Simulation summary

Compound; Space group; System; Functional; Distance from the Ag atom to its nearest neighbour, Se (charge -2) [Å]; Displacement of the Ag atom from the lattice site (charge -2) [Å]
2H-MoSe2; P63/mmc; Ag on Mo's site; HSE06; 2.55; 0.36